Simulation summary

We ran r2SCAN with independent particles and HSE06's gap, at 589 nm on LiLuOF2 (P21/c) (gap: HSE06, wavelength: 589, thickness: 500) and found that its real part of the refractive index at 589 nm (provided the direct gap exceeds the photon energy) is 1.67 and its refractive-index anisotropy Δn at 589 nm (when below the direct energy gap) is 0.045.
When NaReO4 (I41/a) (gap: G0W0, wavelength: 589, thickness: 500) is calculated with r2SCAN with independent particles and G0W0's gap, at 589 nm, the real part of the refractive index at 589 nm (provided the direct gap exceeds the photon energy) is 1.88 and the refractive-index anisotropy Δn at 589 nm (when below the direct energy gap) is 0.008.